DFT results

HCOO adlayer on the Ir(111) surface, A = 1.03 nm²; r2SCAN+rVV10//rev-vdW-DF2; average formation energy ΔE_form per adsorbed species at 8.7 adsorbates/nm², with gaseous H2O, CH4 and H2 as references 1.37 eV; average formation energy ΔE_form per adsorbed species at 9.7 adsorbates/nm², with gaseous H2O, CH4 and H2 as references 1.67 eV
CH3O adlayer on the Cu(111) surface, A = 0.9 nm²; optB88-vdW//rev-vdW-DF2; average formation energy ΔE_form per adsorbed species at 1.1 adsorbates/nm², with gaseous CH4, H2O and H2 as references 0.80 eV; average formation energy ΔE_form per adsorbed species at 3.3 adsorbates/nm², with gaseous CH4, H2O and H2 as references 0.84 eV; average formation energy ΔE_form per adsorbed species at 4.4 adsorbates/nm², with gaseous CH4, H2O and H2 as references 0.85 eV; average formation energy ΔE_form per adsorbed species at 5.5 adsorbates/nm², with gaseous CH4, H2O and H2 as references 0.88 eV; average formation energy ΔE_form per adsorbed species at 6.7 adsorbates/nm², with gaseous CH4, H2O and H2 as references 0.90 eV; average formation energy ΔE_form per adsorbed species at 7.8 adsorbates/nm², with gaseous CH4, H2O and H2 as references 0.94 eV
Ru(10-15) surface with a 2,4-pentanedionate adlayer, 1.69 nm² cell, acac: acetylacetonate; r2SCAN+rVV10//rev-vdW-DF2 (remark: not checked against measurements); average formation energy ΔE_form per adsorbed species at 0.6 adsorbates/nm², with gaseous CH4, H2O and H2 as references 3.22 eV; average formation energy ΔE_form per adsorbed species at 1.2 adsorbates/nm², with gaseous CH4, H2O and H2 as references 3.55 eV; average formation energy ΔE_form per adsorbed species at 1.8 adsorbates/nm², with gaseous CH4, H2O and H2 as references 3.61 eV; average formation energy ΔE_form per adsorbed species at 2.4 adsorbates/nm², with gaseous CH4, H2O and H2 as references 3.66 eV; average formation energy ΔE_form per adsorbed species at 3.0 adsorbates/nm², with gaseous CH4, H2O and H2 as references 4.09 eV; average formation energy ΔE_form per adsorbed species at 4.1 adsorbates/nm², with gaseous CH4, H2O and H2 as references 4.57 eV
adlayer of SiH3 on the Si-terminated (10-12) surface of NbSi2, A = 1.53 nm²; optB88-vdW//rev-vdW-DF2 (remark: not checked against measurements); ΔEf per adsorbate at 0.7 nm^-2 vs. SiH4(g) and H2(g), mean -0.76 eV; ΔEf per adsorbate at 2.6 nm^-2 vs. SiH4(g) and H2(g), mean -0.85 eV; ΔEf per adsorbate at 3.9 nm^-2 vs. SiH4(g) and H2(g), mean -0.80 eV; ΔEf per adsorbate at 5.2 nm^-2 vs. SiH4(g) and H2(g), mean -0.76 eV; ΔEf per adsorbate at 6.5 nm^-2 vs. SiH4(g) and H2(g), mean -0.63 eV; ΔEf per adsorbate at 7.8 nm^-2 vs. SiH4(g) and H2(g), mean -0.48 eV
adlayer of Cp on Al/Ni-terminated NiAl(110), A = 0.94 nm²; rev-vdW-DF2 (remark: not checked against measurements; a forced packing, past saturation); ΔEf per adsorbate at 6.4 nm^-2 vs. CH4(g) and H2(g), mean 6.91 eV
adlayer of C2H5 on the Al-terminated (110) surface of Al3Ta, A = 1.4 nm²; RPBE//rev-vdW-DF2 (remark: not checked against measurements); ΔEf per adsorbate at 0.7 nm^-2 vs. CH4(g) and H2(g), mean 1.50 eV; ΔEf per adsorbate at 2.2 nm^-2 vs. CH4(g) and H2(g), mean 1.58 eV; ΔEf per adsorbate at 2.9 nm^-2 vs. CH4(g) and H2(g), mean 1.61 eV; ΔEf per adsorbate at 4.3 nm^-2 vs. CH4(g) and H2(g), mean 1.66 eV; ΔEf per adsorbate at 5.0 nm^-2 vs. CH4(g) and H2(g), mean 1.78 eV; ΔEf per adsorbate at 5.7 nm^-2 vs. CH4(g) and H2(g), mean 1.91 eV
an adlayer of HCOO on Mo(110), 1.12 nm² cell; rev-vdW-DF2; average formation energy ΔE_form per adsorbed species at 11.6 adsorbates/nm², with gaseous H2O, CH4 and H2 as references 1.10 eV
Al/Ni(111) adlayer system with atomic Al, A = 0.85 nm²; r2SCAN+rVV10//rev-vdW-DF2 (remark: not checked against measurements; at best metastable in rev-vdW-DF2; lies above a mixture of thinner and denser layers in rev-vdW-DF2); adlayer formation energy per adsorbate at 16.5/nm², with bulk Al as the reference state -0.61 eV
BH adlayer on the Pt(111) surface, A = 1.29 nm²; r2SCAN+rVV10//rev-vdW-DF2; ΔEf per adsorbate at 0.8 nm^-2 vs. BH3(g) and H2(g), mean -2.52 eV; ΔEf per adsorbate at 2.3 nm^-2 vs. BH3(g) and H2(g), mean -2.48 eV; ΔEf per adsorbate at 4.7 nm^-2 vs. BH3(g) and H2(g), mean -2.39 eV; ΔEf per adsorbate at 7.0 nm^-2 vs. BH3(g) and H2(g), mean -2.31 eV; ΔEf per adsorbate at 9.3 nm^-2 vs. BH3(g) and H2(g), mean -2.20 eV; ΔEf per adsorbate at 11.7 nm^-2 vs. BH3(g) and H2(g), mean -2.08 eV
C/t-WSi2(112) adlayer system with atomic C on the Si termination, A = 1.24 nm²; r2SCAN+rVV10//rev-vdW-DF2 (remark: not checked against measurements; the surface itself rearranges; lies above a mixture of thinner and denser layers in rev-vdW-DF2); ΔEf per adsorbate at 4.8 nm^-2 vs. CH4(g) and H2(g), mean 2.42 eV; ΔEf per adsorbate at 7.2 nm^-2 vs. CH4(g) and H2(g), mean 2.45 eV
CHC adlayer on the Si-terminated ZrSi2(021) surface (c < a < b), A = 0.92 nm²; optB88-vdW//rev-vdW-DF2 (remark: not checked against measurements); ΔEf per adsorbate at 1.1 nm^-2 vs. CH4(g) and H2(g), mean 2.69 eV; ΔEf per adsorbate at 2.2 nm^-2 vs. CH4(g) and H2(g), mean 2.70 eV; ΔEf per adsorbate at 3.3 nm^-2 vs. CH4(g) and H2(g), mean 2.71 eV; ΔEf per adsorbate at 5.5 nm^-2 vs. CH4(g) and H2(g), mean 2.87 eV; ΔEf per adsorbate at 6.6 nm^-2 vs. CH4(g) and H2(g), mean 2.89 eV
CH3C adlayer on the Co(0001) surface, A = 0.85 nm²; rev-vdW-DF2 (remark: not checked against measurements; a forced packing, past saturation); ΔEf per adsorbate at 11.8 nm^-2 vs. CH4(g) and H2(g), mean 2.04 eV; ΔEf per adsorbate at 12.9 nm^-2 vs. CH4(g) and H2(g), mean 2.56 eV
an adlayer of atomic Cl on Hf/N-terminated HfN(100), 1.03 nm² cell; r2SCAN+rVV10//rev-vdW-DF2 (remark: not checked against measurements; the program warned about an electronic state); adlayer formation energy per adsorbate at 8.8/nm², with gas-phase Cl2 as the reference state -3.30 eV; adlayer formation energy per adsorbate at 9.7/nm², with gas-phase Cl2 as the reference state -3.10 eV; adlayer formation energy per adsorbate at 10.7/nm², with gas-phase Cl2 as the reference state -2.85 eV
Br-adatom-covered β-Mo2N(001) (Mo/N-terminated), A = 1.08 nm²; optB88-vdW//rev-vdW-DF2 (remark: not checked against measurements; lies above a mixture of thinner and denser layers in rev-vdW-DF2); adlayer formation energy per adsorbate at 10.2/nm², with gas-phase Br2 as the reference state -1.76 eV
SiCl adlayer on the Si-terminated TiSi(210) surface (b < c < a), A = 0.97 nm²; RPBE//rev-vdW-DF2 (remark: not checked against measurements); average formation energy ΔE_form per adsorbed species at 1.0 adsorbates/nm², with gaseous SiH4, HCl and H2 as references -0.53 eV; average formation energy ΔE_form per adsorbed species at 12.3 adsorbates/nm², with gaseous SiH4, HCl and H2 as references 0.16 eV
adlayer of Cp on Al/Sc-terminated Al3Sc(111), A = 2.03 nm²; r2SCAN+rVV10//rev-vdW-DF2 (remark: not checked against measurements; the surface itself rearranges); ΔEf per adsorbate at 3.0 nm^-2 vs. CH4(g) and H2(g), mean 5.37 eV; ΔEf per adsorbate at 3.4 nm^-2 vs. CH4(g) and H2(g), mean 5.42 eV